When substitutional phosphorus on the oxygen site (P$_{\mathrm{O}}$) in bixbyite In$_{2}$O$_{3}$ in Ia$\bar{3}$, no. 206 (charge +1, P relaxed off the site) is calculated with HSE06 hybrid DFT, the distance from P to O (the nearest O among the neighbors of P and of its starting site) is 1.67 Å, the stretching force constant between P and O (the nearest O among the neighbors of P and of its starting site) is 20.0 eV/Å², the distance from P to In (the nearest In among the neighbors of P and of its starting site) is 2.33 Å, the stretching force constant between P and In (the nearest In among the neighbors of P and of its starting site) is 13.6 eV/Å², the distance from P to In (the 2nd to 3rd nearest In among the neighbors of P and of its starting site) is 2.53 Å and the stretching force constant between P and In (the 2nd to 3rd nearest In among the neighbors of P and of its starting site) is 7.2 eV/Å².